DFT results

[SCAN] SrPt3In2 in P6/mmm: heat of formation = -0.78 eV per atom